Computed values

r²SCAN+rVV10 run on OH-terminated amorphous SiO2 (4.1 OH/nm²), reaction O-H* + O-Cu(acac)* → (O)2Cu* + Hacac (later ligand exchange; following O-H* + Cu(acac)2 → O-Cu(acac)* + Hacac; the grafted Cu is bonded to one O and one OH of the surface), lateral cell area of 1.45 nm² (remark: one patch of a glass that a learned potential made) finished: zero-point correction to the activation barrier = -0.09 eV
DFT (PBEsol) run on interstitial hydrogen at the commensurate interface between C54-phase TiSi2(001) and nitrogen-terminated TiN(111), one solute atom per 1.38 nm², matched at 7:19 surface cells, rotated by 4.2°, TiN strained by -3.1% and -3.6%, with a the shortest axis and c the longest (remark: not checked against measurements; an idealized interface, with no sites tried inside the TiN) finished: segregation energy for the energetically preferred site, interstitial solute in bulk TiSi2 as reference (negative = stable segregation) = -0.37 eV